Simulation summary

tetragonal AgCd2AlTe4 [I-42m, No. 121], at p = 1.5 GPa / r²SCAN+D3(BJ)-ATM / computed smallest direct gap 1.506 eV
SrNbOsGa [F-43m] / PBEsol / computed smallest direct gap 0.523 eV
orthorhombic Al2O3 [Pnnm, No. 58] / HSE06 / computed smallest direct gap 5.231 eV [lab value: Al2O3 (sapphire, R-3c): band gap = 9.0 eV (300 K)]
cubic AcSCl [F-43m, No. 216] / HSE06 / computed smallest direct gap 4.837 eV
monoclinic ZrSe2Br2 [C2/m, No. 12], ε_biax = -3.6% in the (001) plane, all other strains zero / DD-RSH-CAM+SOC / computed smallest direct gap 2.407 eV
rhombohedral CaZrN2 [R-3m, No. 166] / M06-SX / computed smallest direct gap 2.440 eV
rhombohedral In4Se3S [R3m, No. 160], -1% equibiaxial strain in (0001) / HSE06+D3(BJ) / computed smallest direct gap 1.438 eV / energy relative to the unstrained cell 1.612 meV/atom / mean in-plane stress, positive in tension -0.965 GPa
monoclinic Ca4PCl5 [C2/m, No. 12], +2% axial strain in the [100] direction / r2SCAN / computed smallest direct gap 2.281 eV
triclinic K4PdP2S8 [P-1, No. 2] / r2SCAN / computed smallest direct gap 1.940 eV
trigonal In3AlAs2Sb2 [P3m1, No. 156] / HSE12+SOC (remark: doubtful: the gap is so narrow that the bands may be crossed or inverted) / computed smallest direct gap 0.115 eV
trigonal Li2SiF6 [P-31m, No. 162], constrained to the Li2TiF6 lattice / M05-2X / computed smallest direct gap 14.70 eV
orthorhombic BaSeS [Cmcm, No. 63] / HSEsol / computed smallest direct gap 1.978 eV
rhombohedral Sr2SI2 [R-3m, No. 166] / optB86b-vdW / computed smallest direct gap 3.319 eV
tetragonal CsLiPdH2 [I4mm, No. 107] / PBEsol / computed smallest direct gap 0.637 eV
hexagonal WMo3S8 [P-6m2, No. 187] / HSE06+D3(BJ) / computed smallest direct gap 2.119 eV
monoclinic CaH4Se2Br2 [C2/m, No. 12] / HSE06 / computed smallest direct gap 4.367 eV